First-principles data

Crystal; Space group; System; Method; Remark; Result; measured
Bi₃ScO₆; R-3; Pt_Bi center; the study of a defect (r²SCAN, against HSE06's band edges); -; defect formation energy at mid-gap under the most favorable growth conditions 1.13 eV; -
Hf₆Al₇(0001); R-3m; -; RPBE; -; Ead of H using RPBE -0.52 eV; -
DyNi4In6; P-6m2; -; r²SCAN; -; E_f -0.23 eV per atom; -
CuInGeSe₄; I-4; -; r²SCAN; -; "mass density 5.39 g/cm^3; energy relative to the most stable decomposition products -2 meV per atom; cohesive energy 3.35 eV per atom"; -
HfCuGe2; P4/nmm; -; r²SCAN; -; "mass density 9.99 g/cm^3; energy relative to the most stable decomposition products -5 meV per atom; cohesive energy 4.94 eV per atom; total DOS at the Fermi energy 0.36 per eV per atom"; -
HgGeTe; P3m1; -; HSE06; -; calculated VBM–CBM gap 0.00 eV; -
NaCaYCdF₈; I-4m2; -; r²SCAN; -; "mass density 4.38 g/cm^3; energy relative to the most stable decomposition products 16 meV per atom; cohesive energy 4.96 eV per atom"; -
MgNi₄O₈(0001); R-3m; slab: large; the study of adsorption in HSE06+D4 (starting from r²SCAN's structures); -; E_ads of H₂O (HSE06+D4) -1.71 eV; -
Ni₁₆ScTi₇O₃₂; P-43m; -; HSE06; -; "mass density 5.23 g/cm^3; energy relative to the most stable decomposition products 30 meV per atom"; -
Bi₂GeTe₄; R-3m; -; HSE06+D3; -; calculated VBM–CBM gap 0.77 eV; band gap 0.2 eV (0 K)
CuSbP₂Te₆(0001); R-3; -; the study of adsorption in HSE06+D4 (starting from r²SCAN+rVV10's structures); at this coverage; hydrogen adsorption energy E_ads at the HSE06-D4 level 0.83 eV; -
MnFeCo₂; P4/mmm; Hᵢ center; r²SCAN; -; "H binding energy (one added atom) -0.05 eV; volume occupied by a single inserted H atom 3.9 Å³; difference in total cell magnetic moment (with minus without one interstitial H atom) 0.69 μ_B"; -
MgAg₆Al₃; P2₁/m; -; r²SCAN; -; "G 36 GPa; Young's modulus 96 GPa"; -
LaIn₃S₆; P2₁/m; -; HSE06; -; E_f -1.09 eV per atom; -
hcp scandium; -; -; r²SCAN; -; "mass density 2.99 g/cm^3; energy relative to the most stable decomposition products 0 meV per atom; cohesive energy 4.03 eV per atom; total DOS at the Fermi energy 0.84 per eV per atom"; density 2.989 g/cm³ (hexagonal close packed, 298 K), cohesive energy 91 kcal/mol, or 3.95 eV per atom (heat of sublimation)
Ba₃Lu₂O₆; I4/mmm; Liᵢ center; a hydrogen-like model (on r²SCAN's band mass); a hydrogen-like estimate; "donor level below the CBM 0.03 eV; depth ΔE of the deepest defect level from the closer of Ec and Ev 0.03 eV"; -